DFT results

crystal	symmetry	case	theory	remark	result
Eu2BN2Br	R-3m	at 300 K	r²SCAN	-	lattice thermal conductivity along the a axis within a single 100 nm grain 4.4 W m-1 K-1; κ$_L$ ∥ b (within one 100 nm grain) 4.4 W m-1 K-1; lattice thermal conductivity along the c axis within a single 100 nm grain 1.9 W m-1 K-1
RbZn$_2$(HPO$_4$)(PO$_4$)	P$\bar{1}$	-	r²SCAN	-	root-mean-square displacement of Rb along one axis at 298 K 0.148 Å; root-mean-square displacement of Zn along one axis at 298 K 0.114 Å; root-mean-square displacement of H along one axis at 298 K 0.167 Å; root-mean-square displacement of P along one axis at 298 K 0.108 Å; root-mean-square displacement of O along one axis at 298 K 0.142 Å
SrInAsO	P6$_3$mc	at 300 K	r²SCAN	-	median mean free path of heat-carrying phonons 26 nm; median v$_g$ (heat carriers) 2.1 km/s; median relaxation time of heat-carrying phonons 12 ps
strontium lanthanum selenide (SrLa$_2$Se$_4$)	I$\bar{4}$2d	-	r²SCAN and r²SCAN+rVV10	-	highest infrared-active longitudinal optical mode frequency 210 cm-1
potassium lithium sulfide (KLiS)	P4/nmm	at 600 K	r²SCAN	-	median mean free path of heat-carrying phonons 7.1 nm; median v$_g$ (heat carriers) 2.9 km/s; median relaxation time of heat-carrying phonons 2.1 ps
Ba$_3$MnSb$_2$O$_9$	C2/c	-	r²SCAN+U and HSE06	-	strongest IR peak position 294 cm-1; integrated IR intensity (strongest peak) 1278 km/mol; sum of infrared (IR) band intensities 9670 km/mol; highest infrared-active longitudinal optical mode frequency 722 cm-1
MgTaNbO6	P21212	-	r²SCAN	signs depend on the cell's orientation	piezoelectric stress coefficient e$_{14}$ -0.04 C/m²; piezoelectric stress coefficient e$_{25}$ 0.01 C/m²; piezoelectric stress coefficient e$_{36}$ 0.03 C/m²
KBaPSe4	Pnma	-	r²SCAN+rVV10 and r²SCAN	-	strongest IR peak position 436 cm-1; integrated IR intensity (strongest peak) 271 km/mol; sum of infrared (IR) band intensities 1030 km/mol; highest infrared-active longitudinal optical mode frequency 460 cm-1
lanthanum manganese titanium sulfide (La$_2$MnTiS$_6$)	P2$_1$/c	-	r²SCAN	-	root-mean-square displacement of La along one axis at 0 K 0.040 Å; root-mean-square displacement of Mn along one axis at 0 K 0.051 Å; root-mean-square displacement of Ti along one axis at 0 K 0.050 Å; root-mean-square displacement of S along one axis at 0 K 0.053 Å
lanthanum zinc titanium oxide (La$_2$ZnTi$_3$O$_{10}$)	I$\bar{4}$m2	-	r²SCAN	signs depend on the cell's orientation	linear electro-optic coefficient r$_{13}$ -1.28 pm/V; linear electro-optic coefficient r$_{51}$ 0.83 pm/V
Ba2LaSnS5	Cmc21	-	r²SCAN + spin-orbit coupling	The undoped crystal's own electrons and holes change the coefficient by 10 μV/K or more up to 10²¹ per cm³ at 300 K, up to 10²¹ at 600 K and up to 10²¹ at 900 K, and the second set's often at heavier doping and lower temperature too. Those values, of which some even have their sign reversed, hang on the overlap, and on giving electrons and holes the same relaxation time. r2SCAN can close a real gap. HSE06 gives these bands no gap	intrinsic Seebeck coefficient at 300 K 2 μV/K; intrinsic Seebeck coefficient at 600 K 4 μV/K; intrinsic Seebeck coefficient at 900 K 6 μV/K
cobalt sulfide (Co$_3$S$_4$)	Fd$\bar{3}$m	at 300 K	r²SCAN	-	100 × F$_{cubic}$/F$_{harmonic}$ at classical thermal displacements 15; percent of heat-carrying phonon scattering due to four-phonon processes 4; coherences' conductivity κ$_C$ as a percentage of total lattice thermal conductivity 1